Calculations on Pb_Sn in Pd2CuSn [P4/mmm] (doped with 25% lead) with TM yield a density of states within about 0.4 eV of the Fermi level of 0.389 states/eV per atom.
With GGA-PBEsol, we obtain for Br substituting for I (3-fold site) in EuI2 [Pbca] (1 in 16) a lattice constant a of 7.687 Å, a lattice constant b of 14.73 Å, a lattice constant c of 8.043 Å, a mean distance from the doped site to its 3 nearest neighbours of 3.059 Å and a change in volume per atom of -0.867 %.
Calculations on TiPt4Ni3Si8 [Pm] with HSE03 yield a density of states within about 0.4 eV of the Fermi level of 0.315 states/eV per atom.
Calculations on Mo7Cr [R-3m] with GGA-PBEsol yield a density of states within about 0.4 eV of the Fermi level of 0.736 states/eV per atom.